First-principles data

[optB88-vdW//r2SCAN+rVV10] W (110), bare, Mo(CO)6 adsorbed on a full inhibitor layer of methanesulfonic acid (bound by MeSO3H → CH3SO3* + ½ H2; 6.1 per nm²), less one molecule per cell,, A = 1.48 nm² per cell (remark: not checked against measurements; the reference layer relaxed to a lower form): adsorption energy of the intact molecule, negative when bound = -0.53 eV
[r2SCAN+rVV10] pristine (100) surface of TiN, MoO2Cl2 adsorbed on a full inhibitor layer of ethanethiol (bound by EtSH → C2H5S* + ½ H2; 5.0 per nm²), A = 1.78 nm² per cell (remark: not checked against measurements): adsorption energy of the intact molecule, negative when bound = -0.29 eV
[rev-vdW-DF2//r2SCAN+rVV10] Ru (0001), bare, methoxo(methyl)bis(methylcyclopentadienyl)hafnium adsorbed on a full inhibitor layer of trimethoxy(propyl)silane (bound by Si(nPr)(OMe)3 → SiC6H15O3* + ½ H2; 1.9 per nm²), less one molecule per cell,, A = 1.57 nm² per cell (remark: not checked against measurements): adsorption energy of the intact molecule, negative when bound = -1.41 eV
[HSE06-D3(BJ)//r2SCAN+rVV10] Cu2O(100) with a bridging OH density of 5.6 nm⁻², as a model of the native oxide on Cu, HfCl4 adsorbed on a full inhibitor layer of butanethiol (bound by BuSH + OH* → C4H9S* + H2O; 5.6 per nm²), less one molecule per cell,, A = 1.43 nm² per cell (remark: not checked against measurements): adsorption energy of the intact molecule, negative when bound = -0.49 eV